First-principles data

PBEsol predicts that C<sub>3</sub>Ti<sub>2</sub>Zr (Immm, no. 71) has an elastic Debye temperature of 819.0 K.

PBE+D3(BJ) gives ZnSiN2 (P3m1) an elastic Debye temperature of 662.6 K.